DFT results

| Formula | Symmetry | Case | Functional | Lowest zone-center optical phonon frequency (negative if imaginary) [cm^-1] |
|---|---|---|---|---|
| orthorhombic GeSiSn₂ | No. 25 | - | DFT-LDA | 58.47 |
| tetragonal AgCl₄In | No. 82 | pressure: 1.5 GPa | HSE06 hybrid DFT | 32.95 |
| rhombohedral HSe₂Ta | No. 160 | - | PET-OMAD-S+D3(BJ) (machine-learned potential) | 157.1 |
| tetragonal AsFrNa₂O₄ | No. 121 | - | PET-MAD-S 1.6 (machine-learned potential) | 77.73 |